{"formula": "a free-standing (101) film of 6 cation layers cut from tetragonal (P42/nmc) ZrO2", "case": "indexed on a 3.6 × 3.6 × 5.2 Å cell, with 2 H2O taken up on each face, doped with 2 Gd for Zr and 1 O vacancy per 45 Å² cell, dopants in the middle layers", "xc": "one-shot HSE06 on r2SCAN+rVV10 orbitals and geometries", "remark": "not checked against measurements", "solution energy (taking up bixbyite Gd2O3 and giving off monoclinic ZrO2) [eV per Gd]": -0.113}